DFT results

* amorphous InGaZnO4 (cooled at 270 K/ps), Zn atom (bonded to 4 O; to 5 O without the defect; 2.57 Å from the defect) at interstitial H (charge -1; as a hydroxyl; nearest metals Ga at 2.4 Å, In at 2.5 Å, Zn at 2.6 Å, In at 2.7 Å and Zn at 2.7 Å): r2SCAN meta-GGA (remark: not checked against measurements; a learned potential made the glass; it may ionize in a larger cell; metals trap two of the electrons, and in HSE06 such forms are almost never as stable as charge +1; includes a lasting rearrangement of the glass; without the cell's charged background, about 0.2 eV higher per unit of positive charge; with the core hole its sign may differ) initial-state Zn 1s core-level shift (CLS) from the mean Zn binding energy in the defect-free film 0.25 eV, ΔEB(Zn 1s, initial state) with respect to the same site in the defect-free cell 0.38 eV
* H2O2 + SiH2(SiH3)2 reaction yielding SiH(OOH)(SiH3)2 + H2 in water, undissociated molecules at 1 mol/L in pure water, no explicit solvent: DLPNO-CCSD(T)/CBS//B3LYP-D4 plus ωB97M-V/SMD solvation (remark: checked against only a few measurements) reaction free energy at 25 °C -27.0 kJ/mol
* a-InZnO (In:Zn = 1:2), H atom (neighbours Zn at 1.69 Å (which has 4 O), Zn at 1.82 Å (3 O), In at 2.13 Å (4 O); nearest O at 2.53 and 2.58 Å) at interstitial H (charge -1; as H on metal; nearest metals Zn at 1.7 Å, Zn at 1.8 Å, In at 2.1 Å, Zn at 3.1 Å and Zn at 3.7 Å): LAK on r2SCAN geometries (remark: such values missed their lab check, which had only other elements; a learned potential made the glass; usually not the lowest form at this charge) NQCC C_Q for ²H 0.054 MHz, EFG asymmetry parameter η 0.62
* amorphous HfO2 on amorphous In3GaZn2O8, O atom (bonded to 1 In at 2.05 Å and 2 Hf at 2.06 to 2.16 Å; 0.3 Å into the amorphous In3GaZn2O8 from the interface) in a stack: r2SCAN ΔSCF on HSE06 geometries (remark: atoms' shifts narrowly missed their lab check; one small model of the interface) O 1s core-electron binding energy shift (ΔCEBE), with the a-In3GaZn2O8 interior average set to zero -0.53 eV
* RhH2 + Cl channel of gas-phase RhH2Cl dissociation: r2SCAN-D4//ωB97X-D3(BJ) (remark: not checked against measurements; a species has a lower, rearranged form) bond dissociation energy (BDE) at 0 K 3.28 eV
* Al3Nb (I4/mmm), off-center F on Nb's site, D022 structure: r2SCAN meta-GGA (remark: not checked against measurements) formation energy relative to the most stable F site in the extreme Al-rich limit, where a native defect has zero formation energy 0.00 eV, formation energy relative to the most stable F site in the extreme Nb-rich limit, where a native defect has zero formation energy 0.81 eV, ΔEf relative to the most stable F site (midpoint chemical potentials) 0.00 eV
* reaction Mo((CH3)3CN)2(N(CH3)2)2* → Mo((CH3)3CN)2(CH3NCH2)(N(CH3)2)* + H* on Mo(110) precovered with 9.1 NH per nm², 1.75 nm² cell: r2SCAN+rVV10//rev-vdW-DF2 (remark: the same calculation in rev-vdW-DF2 missed its lab check on clean surfaces' barriers; the layer rearranges into a higher form than its reference, and a lower one may exist) transition-state energy referenced to the vapour-phase reactant -0.88 eV
* amorphous indium gallium zinc oxide with an atomic ratio of In:Ga:Zn = 4:2:3, O atom (bonded to 2 In and 1 Ga at 1.87 to 2.19 Å), defect-free, quenched sample 1: LAK on r2SCAN geometries (remark: such values missed their lab check; a learned potential made the glass) electric quadrupole coupling constant C_Q of the O-17 nucleus 4.12 MHz
* zinc-blende InP (F-43m), Se on P's site, charge +1, no free-carrier scattering, 1e20 defects/cm³: r2SCAN + T-matrix and Boltzmann transport (remark: this method missed its lab check on dopants that give free carriers; the defect's scattering is probably a little low) reduction in lattice thermal conductivity at room temperature 47 %, thermal resistivity increment ΔW (300 K) 14 m K/kW
* pristine W(110), WCl5 adsorbed on a full inhibitor layer of acetic acid (bound by AcOH → C2H3O2* + ½ H2; 7.4 per nm²), 1.48 nm² cell, gas at 10 Pa: transition-state theory on optB88-vdW//r2SCAN+rVV10 (remark: not checked against measurements; the adsorbed precursor is ionized, so this holds only at about one per cell; with estimated vibrations) common logarithm of the fraction of sites occupied by the intact molecule at equilibrium at 400 °C, disregarding reactions -4.2
* amorphous indium gallium zinc oxide with an atomic ratio of In:Ga:Zn = 5:1:6, Zn atom (neighbours O at 1.97, 1.98 and 2.12 Å; H at 1.60 Å; nearest metal Zn at 2.59 Å; 1.6 Å from the defect) at interstitial H (charge -1; as H on metal; nearest metals Zn at 1.6 Å, Zn at 1.7 Å, In at 2.7 Å, In at 3.4 Å and Ga at 3.6 Å): r2SCAN meta-GGA (remark: not checked against measurements; a learned potential made the glass; usually not the lowest form at this charge; includes a lasting rearrangement of the glass; without the cell's charged background, about 0.2 eV higher per unit of positive charge; with the core hole its sign may differ) initial-state Zn 1s core-level shift (CLS) from the mean Zn binding energy in the defect-free film 0.46 eV, ΔEB(Zn 1s, initial state) with respect to the same site in the defect-free cell 0.13 eV
* monoclinic (P21/c) HfO2 with Al on 6.25% of the cation sites, compensating vacancies on 1.56% of the O sites and uncompensated vacancies on 1.56% of the O sites, stress-free, one quasi-random Hf30Al2O62 cell: DFT-LDA (remark: not checked against measurements) direction-averaged clamped-strain static permittivity 17.4, orientationally averaged ε∞ 5.04, lowest principal clamped static permittivity ε^S 14.6, ε2^S (static, ε1^S ≤ ε2^S ≤ ε3^S, principal values) 18.0, largest principal static relative permittivity ε^S 19.6
* gaseous CrS, name: chromium monosulfide: binary-encounter-Bethe (BEB) theory on Hartree-Fock orbitals with an ωB97M-V threshold (remark: not checked against measurements; its ionization threshold is unsure; Hartree-Fock's electronic state may differ from DFT's; spin-contaminated) peak electron-impact total ionization cross section (TICS) 7.74 Å², electron energy at which the ionization cross section peaks 62 eV
* dissociation of adsorbed cyclo[CH2CHCHCHCHCH] into adsorbed C6H6 and H on the Ru(0001) surface: RPBE//rev-vdW-DF2 forward activation barrier from the adsorbed reactant 0.55 eV
* cubic GaAs (F-43m), APB on (110), after sliding sideways from the ideal structure, with 2×10²⁰ free electrons per cm³: PBEsol on r2SCAN geometries (remark: not checked against measurements) fault energy per unit area 414 mJ/m²
* isolated neutral Sc–Br atom pair, lowest electronic state found, positive if the Br end is positive: scalar-relativistic r2SCAN dipole moment at R = 1.2 Å 0.63 D, dipole moment at R = 1.3 Å 0.05 D, dipole moment at R = 1.4 Å -0.93 D, dipole moment at R = 1.5 Å -1.14 D, dipole moment at R = 1.6 Å -1.12 D, dipole moment at R = 1.8 Å -1.02 D
* pristine Al(100), recoil ejection of Al from the surface, kick 50° from the outward normal at a random open azimuth to the Al atom, which has 8 Al-Al bonds to the surface and is outermost, 1.27 nm² cell at 0 K, one trajectory after a recoil of 7.923 eV: r2SCAN molecular dynamics outward normal displacement of Al at t = 10.91 fs 0.52 angstrom, outward normal displacement of Al at t = 21.13 fs 1.00 angstrom, outward normal displacement of Al at t = 31.61 fs 1.51 angstrom, outward normal displacement of Al at t = 42.28 fs 2.00 angstrom, outward normal displacement of Al at t = 54.71 fs 2.55 angstrom, outward normal displacement of Al at t = 66.2 fs 3.01 angstrom
* SiCl2OH(ads) → SiCl2(ads) + OH(ads) on Si-terminated t-WSi2(112): RPBE//rev-vdW-DF2 (remark: no saddle, as the path falls straight to the products; the top lies below the separated reactants or products) activation energy along the proposed path, from the adsorbed reactant -0.04 eV
* gaseous WOI, name: iodooxotungsten: binary-encounter-Bethe (BEB) theory on Hartree-Fock orbitals with an ωB97M-V threshold (remark: not checked against measurements; Hartree-Fock's electronic state may differ from DFT's) ⟨σ_ion v⟩ for Maxwellian electrons at kT_e = 2 eV 4.4e-16 m³/s, ⟨σ_ion v⟩ for Maxwellian electrons at kT_e = 3 eV 3.3e-15 m³/s, ⟨σ_ion v⟩ for Maxwellian electrons at kT_e = 5 eV 1.9e-14 m³/s, ⟨σ_ion v⟩ for Maxwellian electrons at kT_e = 10 eV 8.8e-14 m³/s
* neutral Si–O bond hydrolysis in Si(OH)F2–OSiH3 (SiO2 cluster model) in water, 3 further explicit waters, in pure water, associative path: LC-ωPBE-D3(BJ)/SMD//B3LYP-D4 (remark: this method missed its lab check; in ωB97M-V/SMD it lies below a neighboring minimum, so is no barrier from that side) ΔG(separated reactants → TS2) at 25 °C (H transfer) 24.2 kJ/mol
* clean TiN(100), tricarbonyl(2,3-dimethylbutadiene)ruthenium adsorbed on a full inhibitor layer of acetic acid (bound by AcOH → C2H3O2* + ½ H2; 5.6 per nm²), 1.78 nm² cell: rev-vdW-DF2//r2SCAN+rVV10 (remark: not checked against measurements; its electronic state is in doubt) non-dissociative adsorption energy (negative if bound) -0.30 eV
* the reaction Si3H8* + Br* → SiH3SiH2SiH2* + HBr* on Si-terminated C54-TiSi2(111) precovered with 8.8 Br per nm², 1.36 nm² cell: r2SCAN+rVV10//rev-vdW-DF2 (remark: not checked against measurements; the surface itself rearranges; the layer rearranges into a lower form than its reference; it may split as it lands; an adsorbed state may be short-lived; the layer rearranges into a higher form than its reference, and a lower one may exist; the layer has a lower arrangement that the search missed; the search may have missed a lower arrangement of the layer; may include a further rebuilding of the surface; the layer is metastable) ΔrE for separately adsorbed species 1.08 eV
* amorphous In-Zn oxide (In:Zn = 1:3), Zn atom (bonded to 4 O; 3.54 Å from the defect) at an O vacancy holding two H (charge +2; as one H on metal and a hydroxyl; the missing O was bonded to 1 In and 3 Zn; nearest metals Zn at 1.9 Å, Zn at 1.9 Å, In at 2.4 Å, Zn at 2.5 Å and Zn at 3.0 Å): r2SCAN meta-GGA (remark: not checked against measurements; a learned potential made the glass; without the cell's charged background, about 0.2 eV higher per unit of positive charge; with the core hole its sign may differ) initial-state Zn 1s core-level shift (CLS) from the mean Zn binding energy in the defect-free film -0.21 eV, ΔEB(Zn 1s, initial state) with respect to the same site in the defect-free cell 0.01 eV
* CH3O adlayer on Al-terminated RuAl(100), 1.07 nm² cell: r2SCAN+rVV10//rev-vdW-DF2 (remark: not checked against measurements; the surface itself rearranges) coverage-dependent average formation energy per adsorbate, θ = 9.3 nm⁻², relative to CH4, H2O and H2 in the gas phase -0.07 eV